DFT results

When an ordered Hf₀.₅Ti₀.₅B₂(100) slab (I4̄m2, No. 119) (6.4 Å thick layer) is calculated with LDA (remark: doubtful: it includes the strain energy of another functional's geometry), the surface formation energy is 4.13 J m-2.

We ran SevenNet-0 (machine-learned potential) on the (101) surface of Rh2AgZn3 (P4/mmm) (11.5 Å film) and found that its surface formation energy is 1.58 J m-2.

When a WSi(100) slab (P4/nmm, No. 129) (11.0 Å thick layer) is calculated with PET-OMat-S (machine-learned potential), the surface formation energy is 2.88 J m-2.

We ran GGA-PBEsol on an Al₃IrHf₃Si₂(101̄0) slab (P6̄2m, No. 189) (5.7 Å thick layer) and found that its surface formation energy is 1.77 J m-2.

When the (110) surface of Co2AlSi (Fm-3m) (7.9 Å film) is calculated with HSE06 (remark: doubtful: it includes the strain energy of another functional's geometry), the surface formation energy is 2.11 J m-2.

We ran r²SCAN on a Ni₂W(110) slab (Immm, No. 71) (4.2 Å thick layer) and found that its surface formation energy is 2.53 J m-2.

We ran HSE12s on an Ag₄Au(101̄1) slab (R3̄m, No. 166) (7.4 Å thick layer) (remark: doubtful: it includes the strain energy of another functional's geometry) and found that its surface formation energy is 0.87 J m-2.

We ran r²SCAN on a Pd₂CaGeSi(100) slab (I4mm, No. 107) (6.3 Å thick layer) and found that its surface formation energy is 1.19 J m-2.

We ran GGA-PBEsol on an AuCu3-type Sn₃Yb(111) slab (5.3 Å thick layer) and found that its surface formation energy is 0.64 J m-2.

We ran r²SCAN on a PdCs₂I₂Cl₄(100) slab (I4/mmm, No. 139) (8.0 Å thick layer) and found that its surface formation energy is 0.14 J m-2.

We ran SevenNet-l3i5+D3(BJ) (machine-learned potential) on a Bi₂AgO₃F(010) slab (P2₁/m, No. 11) (7.1 Å thick layer) and found that its surface formation energy is 0.59 J m-2.

We ran HSE06 on the (110) surface of Ir2ZnAl (Fm-3m) (10.6 Å film) (remark: doubtful: it includes the strain energy of another functional's geometry) and found that its surface formation energy is 2.37 J m-2.

When the (100) surface of SrScSb (P4/nmm) (6.8 Å film) is calculated with PET-OMat-S (machine-learned potential), the surface formation energy is 0.66 J m-2.

When a double perovskite TaYSr₂O₆(010) slab (11.7 Å thick layer) is calculated with BEEF-vdW (remark: doubtful: it includes the strain energy of another functional's geometry), the surface formation energy is 1.16 J m-2.

We ran HSE06 on an ordered Cs₀.₂Rb₀.₈Br(100) slab (Immm, No. 71) (9.8 Å thick layer) and found that its surface formation energy is 0.19 J m-2.

When the (001) surface of Na2ThAg2Se4 (C2/m) (6.9 Å film) is calculated with HSE06, the surface formation energy is 0.19 J m-2.